{"compound": "C18H10Cl2As2", "space_group": "P21/c", "method": "rVV10", "calculated min. direct gap [eV]": 2.523}
{"compound": "Ba2O6PbW", "space_group": "C2/m", "system": "in the unit cell of Ba2CaWO6", "method": "WC", "calculated min. direct gap [eV]": 1.305}
{"compound": "GeO3Zr", "space_group": "R3m", "method": "HSE06", "calculated min. direct gap [eV]": 4.755, "Hill shear modulus [GPa]": 44.16, "VRH-averaged elastic modulus E [GPa]": 118.0, "elastic tensor component C11 [GPa]": 246.9, "elastic tensor component C12 [GPa]": 142.6, "elastic tensor component C13 [GPa]": 78.30}
{"compound": "NaSe4Ti", "space_group": "P21/c", "system": "(010) in-plane biaxial strain of +3%", "method": "HSE06", "calculated min. direct gap [eV]": 1.893, "strain energy E_s [meV per atom]": 7.220, "average in-plane stress (tensile positive) [GPa]": 1.483}
{"compound": "Mg4ZnCdO6", "space_group": "C2", "system": "+1% uniaxial strain along [010]", "method": "r2SCAN", "calculated min. direct gap [eV]": 2.979}
{"compound": "Cs6OSe2", "space_group": "P-3m1", "system": "1 GPa", "method": "HSE06", "calculated min. direct gap [eV]": 3.075, "hole conductivity effective mass (directional harmonic mean) [m_e]": 1.135}
{"compound": "ordered Cs0.75Na0.25Se", "space_group": "Immm", "system": "in the unit cell of Cs3NaTe4", "method": "HSE06", "calculated min. direct gap [eV]": 1.826}
{"compound": "α-NbO2", "space_group": "I41/a", "system": "at 3 GPa", "method": "HSE06", "calculated min. direct gap [eV]": 1.610}